Calculated properties

Hf2RhAu3 [#99] by HSE06 hybrid DFT -> bulk elastic modulus 176 GPa
Rb2PdF5 [#123], at a pressure of 5 GPa by SOGGA -> electronic density of states near the Fermi level (within about 0.2 eV) 0.062 states/eV per atom